Computed values

r2SCAN run on LiAgPdF6 [P-31c] finished: E_form = -1.86 eV/atom
r2SCAN run on Rb3KMo2O8 [P-3m1] finished: E_form = -2.27 eV/atom
r²SCAN+rVV10 run on Tl4PuCl7 [C2/m] finished: E_form = -1.59 eV/atom
r²SCAN+rVV10 run on KReBr6 [C2/c] finished: E_form = -0.78 eV/atom
r2SCAN run on Mg5Ag5Ga2 [C2/m] finished: E_form = -0.14 eV/atom
r2SCAN run on Zr3NbSn2C2 [P3m1] finished: E_form = -0.77 eV/atom
r²SCAN+rVV10 run on AcAlI [P-3m1] finished: E_form = -1.11 eV/atom
r2SCAN run on LiZrCoGe [F-43m] finished: E_form = -0.50 eV/atom
r2SCAN run on AgScSbS4 [Imma] finished: E_form = -0.91 eV/atom
r²SCAN+rVV10 run on PCl5 [P4/n] finished: E_form = -0.82 eV/atom [experiment: formation enthalpy -454.85 kJ/mol (298 K, from measured reaction heats)]
r²SCAN+rVV10 run on K2ReCl5F [I4mm] finished: E_form = -1.80 eV/atom
r²SCAN+U run on CuCr2PaO8 [I-4m2] finished: E_form = -2.18 eV/atom
r²SCAN+rVV10 run on Tl9GdTe6 [I4/m] finished: E_form = -0.57 eV/atom
r2SCAN run on CaRh2PdC [P4/mmm] finished: E_form = -0.31 eV/atom
r2SCAN run on LaAg6Si2 [P4/mmm] finished: E_form = -0.23 eV/atom
r2SCAN run on Na2NpTiS4 [P2/m] finished: E_form = -1.72 eV/atom